DFT results

NbRe(131) surface [Cmmm] / r²SCAN / work function φ 4.03 eV
SrTi2Bi2O [P4/mmm] / r²SCAN / largest atom-resolved magnetic moment 0.54 μB / μ_0M 0.00 T / modulus of the electron spin polarization P(E_F) 0.00 % / energy of the lowest non-ferromagnetic order relative to the ferromagnetic state -24 meV per magnetic atom